Computed values

reduced-density amorphous InGaZnO4 (ρ = 5.53 g cm⁻³), Zn atom (bonded to 3 O and 1 H; to 4 O without the defect; 1.78 Å from the defect) at an O vacancy holding one H (charge +1; as H on metal; the missing O was bonded to 1 Ga and 3 Zn; nearest metals Ga at 1.9 Å, Zn at 2.1 Å, Zn at 2.7 Å, Zn at 3.3 Å and Zn at 3.4 Å) by LAK on r²SCAN geometries (remark: such values missed their lab check; a learned potential made the glass) → QCC C_Q for Zn-67 29.1 MHz